Pd$_{2}$Cd$_{5}$Cu in Cmmm; PET-OMat-S (machine-learned potential) (remark: doubtful: it relaxed to a cell whose proportions differ from the given one's by over 8%; without LO-TO splitting); highest phonon wavenumber at q = 0 (without LO–TO splitting): 177 cm-1
Hf$_{5}$BN$_{4}$ in I4/m; PBEsol (remark: without LO-TO splitting); highest phonon wavenumber at q = 0 (without LO–TO splitting): 682 cm-1
BaRuN in P4$_{2}$/mmc; MACE-MPA-0 (machine-learned potential) (remark: without LO-TO splitting); highest phonon wavenumber at q = 0 (without LO–TO splitting): 490 cm-1
Ni4GaAlSn2 in Pmmm; MACE-MPA-0 (machine-learned potential) (remark: without LO-TO splitting); highest phonon wavenumber at q = 0 (without LO–TO splitting): 278 cm-1